bare Rh(111), Cl atom (in Cl4Nb; bonded to Nb) of reacted NbCl5 (split into Cl4Nb (on Rh) and Cl (on Rh)), coverage 1.01 per nm² / r²SCAN+rVV10 (remark: other products may be lower) / bond length Cl-Nb 2.32 Å / height above the adsorbate-free surface's top heavy atom 3.8 Å
bare Si(100), with buckled dimers (p(2×2)), Cl atom (in Cl2Nb; bonded to Nb; one of 2 alike) of reacted NbCl5 (split into Cl2Nb (on Si) and 3 × Cl (on Si)), coverage 0.85 per nm² / r²SCAN+rVV10 (remark: other products may be lower) / bond length Cl-Nb 2.26 Å / height above the adsorbate-free surface's top heavy atom 2.7 Å